gaseous WSF4, name: tetrafluorosulfidotungsten by ωB97M-V//ωB97X-D3(BJ) (remark: not checked against measurements) => vertical ionization energy 11.67 eV, adiabatic ionization energy 11.03 eV, vertical electron affinity 2.02 eV, adiabatic electron affinity 2.46 eV, anion vertical detachment energy 3.00 eV